Calculated properties

formula  symmetry  theory  formation energy per atom [eV atom⁻¹]
CuNiZr<sub>4</sub>  I422  MACE-MPA-0 (machine-learned potential)  -0.21
Ca<sub>2</sub>CdNSn  P4/mmm  MACE-MPA-0 (machine-learned potential)  -0.53